First-principles data

crystal  system  method  minimum bond distance r_min(Al–Ru) [angstrom]  longest Al-Ru bond distance [angstrom]  shortest Al–Al bond length [angstrom]  longest Al–Al bond [angstrom]  interatomic distance of the Al-F bond (substrate to adsorbate) [angstrom]
clean (110) surface of RuAl  surface Al atom (bonded to 6 Ru and 3 Al, and to F of the adsorbate; 0.1 Å above the adsorbate-free surface's top heavy atom) beside adsorbed atomic F, θ = 1.00 nm⁻²  r2SCAN+rVV10  2.50  2.77  2.87  2.98  1.76